Simulation summary

According to PBEsol ΔSCF on r2SCAN+rVV10 geometries, a surface Hf atom (bonded to 5 O and 2 Cl; 2.3 Å below the surface's top heavy atom; one of 3 alike) of chlorinated monoclinic HfO2(-111), with 2.3 terminal Cl and 6.9 bridging Cl per nm² (remark: its lab check passed, but had no case like this; its calibration, in a metal, may not carry over; less sure for a transition metal in a compound) has an E$_{B}$(Hf 4f7/2) (E$_{vac}$ = 0, calibrated to one experimental line) of 22.30 eV.